First-principles data

crystal; space group; method; remark; highest optical phonon frequency at Γ [cm⁻¹]
Ca5SrSe6; C2/m, #12; PET-OMat-S+D3(BJ) (machine-learned potential); without LO-TO splitting; 246